A (010) slab of ordered Sn0.5Ge0.5S (Cm) (3.9 Å film) was studied in GGA-PBEsol, where its E_vac − E_VBM equals 4.9 eV.

A neutral missing N atom (site 2 of 3) in AlB4N3P2 (Cm) (30-atom cell) was studied in GGA-PBEsol, where its average outward displacement of the defect's nearest neighbors equals 0.271 Å and its displacement d_max of the most displaced host atom equals 1.307 Å.

Within GGA-PBE, the (001) surface of TiB (Pnma) (9.1 Å film) is found to have a work function φ of 3.7 eV.

Within GGA-PBEsol, a sheet of NiSnBr6 (R3) (2 layers) is found to have an E_vac − E_VBM of 6.4 eV.

Within GGA-PBEsol, a (10-10) slab of TiSi (P63/mmc) (8.9 Å film) is found to have a mean density of states in a window of roughly ±0.2 eV centred on EF of 0.633 states/eV per atom.

TiMo3 (Pm-3n) was studied in GGA-PBEsol, where its cell parameter a equals 4.984 Å.

Within GGA-PBEsol, a (001) slab of PtCu4 (Immm) (6.5 Å film) is found to have a calculated energy gap of 0.0 eV.

Within r²SCAN, Cs2H4AsPO8 (Pm) is found to have a me* of 0.56 mₑ.

TiGeSi2N4O2 (P1) was studied in GGA-PBEsol, where its me* equals 1.90 mₑ.

ordered Cd0.2Zn0.8S (I-4m2) was studied in GGA-PBE, where its volume per atom equals 21 Å3/atom.

Within LDA, a (110) slab of B2 PdCu (Pm-3m) (6.4 Å film) is found to have a work function φ of 5.4 eV.

Within GGA-PBE, Zr3MoN4 (P-6m2) is found to have a heat of formation of -1.3 eV per atom.

Cd at the In position in ordered In0.25Ga0.75Te0.25Se0.75 (P3m1) (1 in 4) was studied in LDA (remark: doubtful: the moment doesn't fit the electron count, so bands are partly filled on this k-mesh), where its cell spin magnetic moment equals 0.555 μB and its largest on-site spin moment equals 0.163 μB.

Within PBE+D3(BJ), a neutral missing Li atom (3-fold site) in LiScS2 (P3m1) (36-atom cell, from the pure elements) is found to have an E_f of 3.7 eV.

A (110) slab of ordered Sc0.6In0.2Al0.2N (I4mm) (8.9 Å film) was studied in LDA (remark: doubtful: it includes the strain energy of another functional's geometry), where its surface energy equals 1.2 J m-2.

Within rVV10, a sheet of Cu2SO4 (Fddd) (2 layers) is found to have an E_vac − E_VBM of 5.5 eV.

Within LDA, CrGeTe2 (P-3m1) is found to have a mean density of states in a window of roughly ±0.2 eV centred on EF of 0.360 states/eV per atom, an average band velocity magnitude at EF of 4.896 10⁵ m/s, a spin polarization near the Fermi level of 87.58 % and a largest on-site spin moment of 4.073 μB.

Within HSE06@PBE, ordered Ge0.5Si0.5O2 (Cc) is found to have a calculated largest gap near EF of 5.909 eV and a calculated occupied-unoccupied gap of 5.909 eV.

SnP3 (R-3m) was studied in GGA-PBE, where its mean density of states in a window of roughly ±0.4 eV centred on EF equals 0.223 states/eV per atom.

Within r²SCAN, the (110) surface of FeCo2Pt (Pmmm) (6.3 Å film) is found to have a work function φ of 5.1 eV.

LiNbS3 (R-3) was studied in GGA-PBEsol, where its me* equals 0.84 mₑ.

Within rVV10, ScZr3Si4 (Imm2) (remark: doubtful: it includes the strain energy of another functional's geometry) is found to have a heat of formation of -0.8 eV per atom.

Within PBEsol+D3, a (100) slab of In2GaAs3 (I-4m2) (4.2 Å film) (remark: doubtful: it includes the strain energy of another functional's geometry) is found to have a surface energy of 0.6 J m-2.

A neutral missing Al atom (next to 2 As and 2 P) in ordered In0.5Al0.5P0.75As0.25 (Amm2) (32-atom cell) was studied in r2SCAN+D3(BJ)-ATM (remark: doubtful: the moment doesn't fit the electron count, so bands are partly filled on this k-mesh), where its calculated largest gap near EF equals 1.381 eV and its calculated occupied-unoccupied gap equals 0.000 eV.